Simulation summary

According to r²SCAN molecular dynamics, the recoil ejection of Mo from the surface of clean Mo(110) + 3.6 N/nm² (θ = 0° kick along the outward normal to Mo, 11.49 eV, anchored by 10 Mo-Mo and 1 Mo-N bonds, 1.08 Å below the highest atom, 0.84 nm² cell, 0 K, single trajectory) has an atomic-sphere magnetic moment of the Mo at t = 100.73 fs of 4.13 Bohr magnetons, an atomic-sphere magnetic moment of the Mo at t = 131.6 fs of 4.41 Bohr magnetons, an atomic-sphere magnetic moment of the Mo at t = 170.08 fs of 4.48 Bohr magnetons and an atomic-sphere magnetic moment of the Mo at t = 226.22 fs of 4.54 Bohr magnetons.